{"compound": "amorphous phase of HfSiO4", "system": "reaction Hf-O + H2S → Hf-SH + H-O of one molecule with one Hf-O bond, reactant state with adjacent molecule, typical Hf–O bond 2.07 Å, attacked Hf with 6 O, leaving O bonded to 1 Si and 2 Hf, angles to the bond 100° and 141°", "method": "r2SCAN+rVV10", "remark": "a learned potential made the glass", "Hf–O distance (attacked atom to leaving atom) [Å]": 2.06, "interatomic distance from the attacked Hf center to the S of the reacting molecule [Å]": 2.91, "separation between the incoming molecule's S and the transferred H [Å]": 1.33, "O···H distance (leaving atom to transferred atom) [Å]": 4.11}
{"compound": "zincblende SiGe", "system": "Mn_i, an ordered alloy, charge 0, spin 3/2, about C3v symmetry, nucleus: Si with 4 Ge at 2.40 Å, 9.91 Å from the atom with the most spin, mean of 3 alike", "method": "r2SCAN on HSE06 geometries", "remark": "the ground state is unsure; the isotropic part lacks core polarization", "A_iso(²⁹Si) [MHz]": 3.21, "anisotropic part b of the silicon-29 hyperfine interaction (where A∥ = a + 2b) [MHz]": 0.11}
{"compound": "a-In–Ga–Zn–O with cation ratio In:Ga:Zn = 1:4:1", "system": "O atom (bonded to 1 In and 2 Ga; 2.99 Å from the defect) at interstitial H (charge +1; as a hydroxyl; nearest metals Ga at 2.4 Å, Ga at 2.4 Å, Ga at 2.8 Å, Zn at 3.0 Å and Ga at 3.1 Å)", "method": "LAK on r2SCAN geometries", "remark": "such values missed their lab check; a learned potential made the glass", "¹⁷O quadrupole coupling constant (C_Q) [MHz]": 5.40}
{"compound": "clean silver (111) surface", "system": "ordered monolayer of the phosphonic acid C4H11O3P (R-PO(OH)2 → RPO3* + H2, R = butyl), areal density 3.47 nm⁻², 1-molecule supercell", "method": "BEEF-vdW on rev-vdW-DF2 geometries", "remark": "this kind of calculation missed its lab check; such changes were mostly too negative", "work function shift relative to the uncoated surface [eV]": 0.37}
{"compound": "IrSi", "space_group": "Pnma, no. 62", "system": "P hopping between interstitial positions, at the energy minimum P displaces one Si atom and sits on its lattice site", "method": "r²SCAN", "remark": "not checked against measurements; the lowest interstitial has a host atom off its site, which may take a high barrier to reach; in the undisturbed crystal it would dissolve less, bind to vacancies more strongly and perhaps move faster; one hop wasn't confirmed by a DFT saddle, so a barrier may be higher", "activation energy for migration in the (001) plane neglecting zero-point energy [eV]": 1.63, "ZPE-corrected diffusion barrier in the (001) plane [eV]": 1.62}
{"compound": "a-In-Zn-O (In:Zn = 2:1) containing an O_i defect", "system": "at a site where it rests at charge 0 as a peroxide ion, with O bonded to In at 2.16 Å, In at 2.36 Å, In at 2.43 Å, In at 2.57 Å, and O bonded to In at 2.20 Å, In at 2.31 Å", "method": "HSE06 (relaxed in HSE06)", "remark": "a learned potential made the glass; not checked against measurements, and a related check on crystals missed; one site in one model; includes a lasting rearrangement of the glass", "transition level (0/2-) above Ev [eV]": 1.37}
{"compound": "intermediate formed when TaH(CH3O)4 undergoes gas-phase ligand exchange with BH3 to yield TaH2(CH3O)3 and BH2OCH3", "system": "singlet state, after bond formation but before bond cleavage", "method": "ωB97M-V//ωB97X-D3(BJ)", "remark": "not checked against measurements", "H(298 K) − ΣH(free reactants, 298 K) [kJ mol⁻¹]": -130.4}
{"compound": "BiSbTe3", "space_group": "P2/m, no. 10", "system": "Er_Bi, chemically ordered alloy", "method": "DD-RSH-CAM", "nearest-neighbour Er–Te distance, charge state 0 [Å]": 3.06, "off-center displacement of Er (charge state 0) [Å]": 0.16}
{"compound": "ZnTe", "system": "N_Te, -1 charge state, 1 × 10²⁰ defects per cm³, excluding phonon scattering by free carriers", "method": "HSE06 (partly with r2SCAN force constants) + T-matrix and Boltzmann transport", "remark": "the same calculation in r2SCAN missed its lab check on dopants that give free carriers; the defect's scattering is probably a little low", "average inverse relaxation time for phonon-defect scattering at 0.5 THz [ns⁻¹]": 0.12, "average inverse relaxation time for phonon-defect scattering at 1 THz [ns⁻¹]": 2.9, "average inverse relaxation time for phonon-defect scattering at 1.5 THz [ns⁻¹]": 28, "average inverse relaxation time for phonon-defect scattering at 2 THz [ns⁻¹]": 96}
{"compound": "c-BP", "system": "Ba_B", "method": "r2SCAN with HSE06 band edges", "remark": "this method missed its lab check", "acceptor level (0/-) above Ev [eV]": 1.23, "acceptor level (0/-) below Ec [eV]": 0.73}
{"compound": "interstitial Rh in amorphous Na2Si2O5", "system": "average of the lowest-energy sites of the cells", "method": "HSE06 on r2SCAN geometries", "remark": "not checked against measurements; a learned potential made the glass", "triple donor level (3+/2+) above Ev [eV]": 0.53, "double donor level (2+/+) above Ev [eV]": 2.55, "transition level (+/-) above Ev [eV]": 3.84}
{"compound": "monoclinic HfO2", "space_group": "P21/c, no. 14", "system": "(Sn_Hf + Ti_Hf) complex, charge -1, spin 1/2, about C1 symmetry, nucleus: Ti with 7 O at 2.02 to 2.28 Å, part of the defect and with the most spin", "method": "HSE06", "remark": "not checked against measurements", "e²qQ/h of ⁴⁷Ti [MHz]": -66.4, "asymmetry parameter η": 0.53}
{"compound": "TiN(100) (clean surface)", "system": "surface Ti atom (bonded to 5 N, and to B of the adsorbate; 0.1 Å below the adsorbate-free surface's top heavy atom) beside the adsorbed product of the step BCl3 → BCl2* + Cl*, coverage 0.86 × 10¹⁴ cm⁻²", "method": "RPBE ΔSCF on r2SCAN+rVV10 geometries", "remark": "its lab check passed, but had no case like this; the product may have lower forms", "Ti 2p3/2 core-level shift with respect to the substrate line [eV]": -0.09}
{"compound": "substitutional Ru on a top-layer Si site of the Si/Ti-terminated C54 TiSi2(131) surface", "system": "crystal axes a, b, c in order of increasing length", "method": "RPBE on rescaled rev-vdW-DF2 geometries", "remark": "the same calculation in rev-vdW-DF2 missed its lab check on pure metals", "reaction energy ΔE for host + Ru(s) → Ru-substituted host + Si(s) [eV]": 0.88, "E_seg (vs. equivalent site 4.6 Å deep, negative when this site is preferred) [eV]": -0.43}
{"compound": "4H-SiC", "space_group": "P63mc, no. 186", "system": "(Ge_Si + V_C) complex, hk configuration, Si(h) and C(k) sites, total magnetic moment 1 μ_B for q = -1 and 0 μ_B for q = -2", "method": "HISS", "remark": "such values missed their lab check", "luminescence band width at 0 K for capture of a hole by the defect with charge -2 [eV]": 0.36}
{"compound": "Ga-Zn-O in the amorphous phase (Ga:Zn at. ratio 2:1)", "system": "O atom (bonded to 2 Ga and 1 Zn; 3.19 Å from the defect) at an O vacancy (charge 0; the missing O was bonded to 3 Ga; nearest metals Ga at 1.4 Å, Ga at 1.5 Å, Ga at 2.8 Å, Ga at 3.4 Å and Ga at 3.6 Å)", "method": "r²SCAN", "remark": "such values missed their lab check; a learned potential made the glass; includes a lasting rearrangement of the glass; the sign means little, as η is near 1", "¹⁷O quadrupole coupling constant (C_Q) [MHz]": -5.17, "electric field gradient asymmetry parameter": 0.96}
{"compound": "the transition state for diffusion of O into the stepped Ir(211) surface", "system": "the most weakly bound atom of an adsorbed layer of 15.1 O atoms/nm² (11 per cell), with the others left on the surface, between its most stable site on the surface and that up to 2.15 Å deep", "method": "rev-vdW-DF2", "height of the oxygen atom over the uppermost atoms of the pristine surface [Å]": -0.69, "O–Ir nearest-neighbour distance [Å]": 2.01, "d(O–nearest O) [Å]": 2.36, "minimum separation between this O and the remaining O adatoms [Å]": 2.36, "net charge on oxygen (Bader partitioning) [e]": -0.84}
{"compound": "adsorbed ClF3 on θ-phase TaN(0001) with every next-layer N site taken by NH", "system": "coverage 1.12 per nm², reacted: split into F2Cl (unbound) and HF (with H from the surface, unbound), 1 Cl-F bond opened", "method": "vdW-DF2", "remark": "an idealized termination", "shortest bond from adsorbate F to surface H [Å]": 0.99}
{"compound": "Ga-Zn-O in the amorphous phase (Ga:Zn at. ratio 1:5)", "system": "O atom (of a hydroxyl; neighbours Zn at 1.98 Å (which has 4 O), Zn at 2.02 Å (4 O), Zn at 2.03 Å (4 O); H at 1.008 Å; 1.01 Å from the defect) at interstitial H (charge +1; as a hydroxyl; nearest metals Zn at 2.4 Å, Zn at 2.5 Å, Zn at 2.5 Å, Zn at 2.6 Å and Zn at 2.6 Å)", "method": "r2SCAN with half a core hole", "remark": "such values missed their lab check; a learned potential made the glass", "O K-edge XANES onset shift (same atom, with defect minus without) [eV]": 2.37, "change in oxygen K-edge X-ray absorption centroid energy from that of the same atom without the defect [eV]": 1.44}
{"compound": "ZnMgSe2", "space_group": "P-4m2, no. 115", "system": "C_Se, chemically ordered alloy", "method": "r2SCAN+rVV10", "remark": "this charge state isn't settled", "nearest-neighbour C–Se distance, charge state +2 [Å]": 1.87, "off-center displacement of C (charge state +2) [Å]": 1.43, "nearest-neighbour C–Zn distance, charge state 0 [Å]": 2.03, "off-center displacement of C (charge state 0) [Å]": 0.16}
{"compound": "In-Ga-O in the amorphous phase (In:Ga at. ratio 2:1)", "system": "O atom (bonded to 3 In; 3.24 Å from the defect) at an O vacancy holding one H (charge -1; as H on metal; the missing O was bonded to 2 In and 1 Ga; nearest metals Ga at 1.9 Å, In at 2.1 Å, In at 2.3 Å, In at 3.2 Å and Ga at 3.3 Å)", "method": "r²SCAN", "remark": "such values missed their lab check; a learned potential made the glass; metals trap two of the electrons, and in HSE06 such forms are almost never as stable as charge +1", "¹⁷O quadrupole coupling constant (C_Q) [MHz]": 6.48, "electric field gradient asymmetry parameter": 0.20}
{"compound": "(0001) face of beta-Si3N4 carrying 6.0 NH2 sites and 6.0 NH sites per nm²", "system": "band of the symmetric C-H stretch of CH3 bonded to O (2 modes per cell) at the reacting site after the step N-H* + Si(nPr)(OMe)3 → N-Si(nPr)(OMe)2* + MeOH, supercell cross-section 1.5 nm²", "method": "r2SCAN+rVV10", "remark": "the product may have lower forms", "average interatomic distance in the bonds that stretch [Å]": 1.096, "longitudinal Cartesian force constant between the bonded atoms [eV/Å²]": 28.9}
{"compound": "amorphous InGaZnO4 surface carrying 6.9 × 10¹⁴ OH/cm²", "system": "band of the Ga-O stretch of O bonded to Ga and Mo (mixed with the Mo-O stretch of O bonded to Ga and Mo; one mode per cell) at the reacting site after the step O-H* + MoO2Cl2 → O-MoO2Cl* + HCl, supercell cross-section 1.2 nm²", "method": "rev-vdW-DF2", "remark": "such values missed their lab check in r2SCAN+rVV10; one small patch, and a learned potential made the glass; the product may have lower forms; less sure, as it couples to atoms that were held", "harmonic frequency [1/cm]": 475}
{"compound": "c-BN", "system": "(O_N + V_N) complex, charge +1, spin 1/2, about Cs symmetry, nucleus: O with 3 B at 1.54 to 1.55 Å, part of the defect, 2.27 Å from the atom with the most spin", "method": "PBEsol on HSE06 geometries", "remark": "this charge is never the stable one", "isotropic ¹⁷O hyperfine constant A_iso [MHz]": -35.5, "anisotropic part b of the ¹⁷O hyperfine interaction (A∥ = a_iso + 2b) [MHz]": -5.22, "e²qQ/h for ¹⁷O [MHz]": 6.29, "Voronoi spin population of the atom [electrons]": 0.037}